According to r²SCAN on HSE06 geometries, magnesium incorporated on the silicon sublattice complexed with boron incorporated on the silicon sublattice (Mg_Si–B_Si) in 4H-carborundum (space group P63mc) (4H polytype, charge 0, spin 3/2, on the quasi-cubic site of Si and the quasi-cubic site of Si, about C1 symmetry, nucleus: C with 1 B at 1.67 Å, 2 Si at 1.88 to 1.89 Å and 1 Mg at 2.12 Å, with the most spin) (remark: the ground state is unsure; in a test radical the isotropic part was over 25% off the all-electron value) has an isotropic ¹³C hyperfine coupling constant of 33.7 MHz and a dipolar ¹³C hyperfine coupling constant T (A∥ = a_iso + 2T) of 17.0 MHz.